We ran HISS on a 2D slab of SbS2 [C2/m] (thickness of 2 layers) (remark: doubtful) and found that its electron affinity is 3.65 eV. We ran HSE06 on Rb2HgO2(110) surface [I4/mmm] (8.7-Å-thick slab) and found that its electron affinity is 1.21 eV. We ran HSE06 on BaZnGe(11-20) surface [P63/mmc] (4.4-Å-thick slab) (remark: doubtful: this k-mesh is coarse for a metal) and found that its electron affinity is 2.06 eV. When the (100) surface of theta-Al2O3 [C2/m] (22.9 Å film) is calculated with r2SCAN, the electron affinity is 1.86 eV. As measured, Al2O3 (amorphous) has an electron affinity of 3 eV. When the (100) surface of BaAg2SnS2Se2 [C2] (12.3 Å film) is calculated with PBEsol, the electron affinity is 4.14 eV. We ran LDA on a 2D slab of TeAsI [P21/m] (thickness of 2 layers) and found that its electron affinity is 4.40 eV. We ran GAM on zinc tungsten oxide(010) surface [P21/c] (11.7-Å-thick slab) and found that its electron affinity is 4.62 eV. We ran r²SCAN+rVV10 on YMoN3(110) surface [P21/m] (6.0-Å-thick slab) and found that its electron affinity is 3.82 eV. When a 2D slab of chromium(III) oxide chloride [Pmmn] (thickness of 2 layers) is calculated with HSE06, the electron affinity is 4.36 eV. We ran PBEsol on SrV3O8(100) surface [C2/m] (8.6-Å-thick slab) and found that its electron affinity is 5.07 eV. When NaLiTe(010) surface [Pnma] (11.4-Å-thick slab) is calculated with r2SCAN, the electron affinity is 2.18 eV. We ran GAM on the (010) surface of La4N2SSe2 [C2/m] (4.0 Å film) and found that its electron affinity is 2.23 eV. We ran HSE06+D3 on a sheet of ScSiTe3 [P-31m] (2 layers) and found that its electron affinity is 4.54 eV. When LiCaSb(001) surface [Pnma] (8.2-Å-thick slab) is calculated with WC, the electron affinity is 1.23 eV. We ran LDA on the (10-11) surface of Sn3Sb2Se6 [P-31m] (9.3 Å film) and found that its electron affinity is 3.85 eV. We ran PBEsol on the (110) surface of Cu2SnSSe2 [Cmc21] (11.8 Å film) and found that its electron affinity is 4.83 eV.